Calculated properties

We ran GGA-PBEsol on In₃AlN₃As (Cm) and found that its energy of formation is -0.12 eV per atom. We ran HSE12s on Nb2V3Al (R-3m) and found that its volume is 15.0 Å³ per atom. When Na₂YBiSe₄ (P2/m) is calculated with GGA-PBEsol, the hole mass (harmonic mean over directions) is 0.437 m_e, the shear modulus (Hill average) is 23.92 GPa, the Young's modulus (Hill average) is 59.63 GPa, the Poisson's ratio (Hill average) is 0.246 and the longitudinal speed of sound in a polycrystal is 3.652 km/s. When Ga3AlN2Sb2 (Cmm2) is calculated with r²SCAN-L, the volume is 18.7 Å³ per atom.